DFT results

Calculations on rhombohedral Mo2AuC (space group R-3m) with GGA-PBEsol yield a compression modulus of 236 GPa.
Calculations on Ti2RhPtGe2 (space group P-6m2) with PET-OMat-S (machine-learned potential) yield a compression modulus of 162 GPa.
With GGA-PBEsol, we obtain for Cs4CdHgBr2 (space group Amm2) a compression modulus of 8 GPa.
With MACE-MPA-0 (machine-learned potential), we obtain for orthorhombic Cs3InP2 (space group Ibam) a compression modulus of 14 GPa.
Calculations on orthorhombic CoNi5 (space group Cmmm) with PET-OMat-S (machine-learned potential) yield a compression modulus of 197 GPa.
Calculations on tetragonal RhCo5 (space group P4/mmm) with SevenNet-l3i5 (machine-learned potential) yield a compression modulus of 226 GPa.
With GGA-PBEsol, we obtain for trigonal MgTlO6Cl (space group P312) a compression modulus of 115 GPa.
Calculations on Hf4SiC2As (space group P-6m2) with PET-OMat-S (machine-learned potential) yield a compression modulus of 167 GPa.
With r²SCAN, we obtain for orthorhombic LiLu2O3H (space group Immm) a compression modulus of 167 GPa.
Calculations on tetragonal K2HgGeSe4 (space group I-42m) with PET-OMAD-S (machine-learned potential) yield a compression modulus of 22 GPa.
With rVV10, we obtain for HgSnSe (space group Cmme) a compression modulus of 31 GPa.
Calculations on hexagonal TaRu2 (space group P-6m2) with GGA-PBEsol yield a compression modulus of 278 GPa.
With HSE12, we obtain for cubic MgHfZn2 (space group Fm-3m) a compression modulus of 87 GPa.
With MACE-MPA-0 (machine-learned potential), we obtain for orthorhombic ZrPb2 (space group Cmcm) a compression modulus of 72 GPa.
With MACE-MPA-0 (machine-learned potential), we obtain for tetragonal MgHfPd2 (space group P4/mmm) a compression modulus of 78 GPa.
Calculations on Pb7Se2Te5 (space group C2/m) with MACE-MPA-0 (machine-learned potential) yield a compression modulus of 39 GPa.
With HSE06, we obtain for tetragonal WRu3 (space group I4/mmm) a compression modulus of 351 GPa.
With GGA-PBEsol, we obtain for monoclinic ZrTaGe2Si2 (space group C2/m) a compression modulus of 137 GPa.
With GGA-PBEsol, we obtain for TaVMoRu (space group F-43m) a compression modulus of 261 GPa.
With GGA-PBEsol, we obtain for Li2CuSb (space group F-43m) a compression modulus of 59 GPa.
With MACE-MPA-0 (machine-learned potential), we obtain for CsKPdBr4 (space group I-4m2) a compression modulus of 9 GPa.
With GGA-PBEsol, we obtain for rhombohedral AuIrS2 (space group R-3m) a compression modulus of 135 GPa.
Calculations on tetragonal PdNi2Ga (space group P4/mmm) with MACE-MPA-0 (machine-learned potential) yield a compression modulus of 164 GPa.
Calculations on orthorhombic Cs2ZnO2 (space group Ibam) with SevenNet-0 (machine-learned potential) yield a compression modulus of 22 GPa.
With PET-OMAD-S (machine-learned potential), we obtain for tetragonal In4PAs2Sb (space group P-4m2) a compression modulus of 52 GPa.
With PET-OMAD-S (machine-learned potential), we obtain for cubic ordered PdAl0.5In1.5 (space group Pn-3m) a compression modulus of 92 GPa.
Calculations on triclinic Zn2GeSiSbAs3 (space group P1) with MACE-MPA-0 (machine-learned potential) yield a compression modulus of 63 GPa.
With GGA-PBEsol, we obtain for orthorhombic Ga3PAsSb (space group C2221) a compression modulus of 67 GPa.
With GGA-PBEsol, we obtain for tetragonal Sr2AgO4 (space group I4/mmm) a compression modulus of 115 GPa.
With GGA-PBEsol, we obtain for LiTlC (space group F-43m) a compression modulus of 82 GPa.
With PET-OMat-S (machine-learned potential), we obtain for orthorhombic Mg2AsN3 (space group Cmc21) a compression modulus of 126 GPa.
Calculations on orthorhombic VWTi2Si4 (space group Pmm2) with GGA-PBEsol yield a compression modulus of 174 GPa.